At the GGA-PBE level, RuCo2NiSi8 in R3m (+1% biaxial strain in the (10-10) plane) shows a unit-cell parameter c of 39.05 Å, a density of 5.104 g/cm^3, a mean nearest-neighbour (NN) spacing of 2.322 Å, a shortest Si–neighbor distance in the first coordination shell of 2.267 Å, a first-shell Si bond distance (max.) of 2.791 Å and a strain perpendicular to the (10-10) plane of -1.034 %.
At the rVV10 level, Ga2N4ScY in R-3m shows an electron band mass of 0.46 m₀.
At the PET-OMat-S (machine-learned potential) level, ordered Si2.5Ge0.5Sb4 in Pm shows a volume per atom of 33 Å3/atom.
According to GGA-PBEsol, ordered In0.75Al0.25Sb in Pmmm has a cell parameter a of 3.929 Å, a unit cell dimension b of 4.659 Å, a unit-cell parameter c of 11.34 Å, a density of 6.868 g/cm^3 and a mean nearest-neighbour (NN) spacing of 3.043 Å.
According to GGA-PBE, CoRu in P3m1 has a density of 10.70 g/cm^3, a mean nearest-neighbour (NN) spacing of 2.524 Å, a cell parameter a of 2.649 Å, a unit-cell parameter c of 12.26 Å and an average nearest-neighbor distance at the 12-coordinate Co site of 2.587 Å.
According to optB88-vdW, α-SnO in P4/nmm (+1.2% biaxial strain in the (001) plane) has a lowest q = 0 optical phonon frequency ν_opt (minus sign if imaginary) of 109.6 1/cm.
At the SCAN level, a sheet of SnGeBi4Te8 (+2% uniaxial strain in its plane, at right angles to a shortest lattice vector) (remark: doubtful: the k-points may have missed a band edge, or a crossing of bands) shows an E_vac − E_VBM of 5.2 eV.
According to PET-OMAD-S (machine-learned potential), InBiTe in P3m1 has a volume per atom of 31 Å3/atom.
According to GGA-PBE, Zn2SSe in P63mc (+2% biaxial strain in the (0001) plane) has a lowest q = 0 optical phonon frequency ν_opt (minus sign if imaginary) of 47.57 1/cm.
According to RPBE+D3, BaCd2P2 in P-3m1 (remark: doubtful: it includes the strain energy of another functional's geometry) has a ΔEf of -0.6 eV/atom.
According to HSE06 hybrid DFT, AlInO3 in P63/mmc has a calculated bandgap energy of 4.0 eV.
At the GGA-PBEsol level, iron diantimonide in Pnnm (under biaxial strain of -0.75% in the (010) plane) (remark: doubtful) shows a DOS near EF (about ±0.2 eV) of 0.438 states/eV per atom.